Simulation summary

Within r²SCAN+rVV10, the etch step (*O)2Si(OH)2 + H2O(g) + H2O(g) → (*O)Si(OH)3 + *OH + H2O(g) (H2O breaking the Si-O back bond, with a second H2O as the proton's relay; once the site has reacted with 1 H2O) on amorphous SiO2 with 1.4 free OH per nm² (at the Si that starts bonded to O at 1.61, O at 1.62, O at 1.63 and O at 1.63 Å, whose 1.63 Å bond breaks, 1.45 nm² cell) (remark: not checked against measurements; one patch of a glass that a learned potential made; one site of one small amorphous model; the surface is metastable, as it has a lower form) is found to have a ΔE_ads of the co-adsorbed reactant pair (negative if favorable) of -1.40 eV, an overall reaction energy (isolated reactants to isolated products) of -0.21 eV, a ΔE_r for the most favorable site identified (isolated reactants → isolated products) of -0.42 eV and a reaction energy from separated reactants to adsorbed products of -0.71 eV.
Within HSE06-D3(BJ)//r²SCAN+rVV10, the etch step (*N)Si(OH)3 + H2O(g) + H2O(g) → *NH + H2O(g) + Si(OH)4(g) (H2O breaking the last Si-N back bond, with a second H2O as the proton's relay; once the site has reacted with 2 H2O) on amorphous Si₃N₄ with NH₂ and NH surface densities of 4.3 and 4.3 nm⁻² (at the Si that starts bonded to O at 1.62, O at 1.64, O at 1.64 and N at 1.75 Å, whose 1.75 Å bond breaks, 1.16 nm² cell) (remark: not checked against measurements; one patch of a glass that a learned potential made; one site of one small amorphous model; the surface is metastable, as it has a lower form) is found to have a ΔE_ads of the co-adsorbed reactant pair (negative if favorable) of -1.25 eV.